First-principles data

At the DFT-LDA level, the point defect V(Ti) (q = 0) in TiCuAl (#107) (relative to the pure elements, supercell of 27 atoms) (remark: doubtful: it includes the strain energy of another functional's geometry) shows a defect formation energy of 2.62 eV.
According to SOGGA, Sr₄ZnIn (#123) has an electronic density of states near the Fermi level (within about 0.2 eV) of 0.821 states/eV per atom.